- CdSnHg2Se4 (Pmn2_1), (1 1 0) surface plane, d_slab = 11.4 Å: MACE-MPA-0 (machine-learned potential) surface energy 0.1 J/m²
- Ti4GaAlN2 (P-6m2), (11-20) surface, 5.9 Å film: r2SCAN meta-GGA density of states within about 0.2 eV of the Fermi level 0.609 states/eV per atom
- Ge2As2Te5 (P-3m1), Be at the As position (Be_As), substituted fraction x = 1/8: DFT-LDA (remark: doubtful: it includes the strain energy of another functional's geometry) substitution energy 0.0 eV
- Nb6WZn (I4/mmm), Ga substituting for Zn, 1 in 4: HSE06 hybrid DFT density of states within about 0.4 eV of the Fermi level 0.828 states/eV per atom
- Ti3B4 (C2/m): r²SCAN+SOC density of states within about 0.4 eV of the Fermi level 0.367 states/eV per atom
- SrIn6Ga2 (P4/mmm), neutral C interstitial defect (C_i), cell size N_atoms = 36: DFT (PBEsol) density of states within about 0.4 eV of the Fermi level 0.416 states/eV per atom
- Na4UO5 (I4/m), (0 0 1) surface plane, d_slab = 4.6 Å: r²SCAN+D3(BJ) ionization potential 4.4 eV
- Na2PtSe2 (Cmc2_1), (1 0 0) surface plane, d_slab = 3.7 Å: MACE-MPA-0 (machine-learned potential) surface energy 0.6 J/m²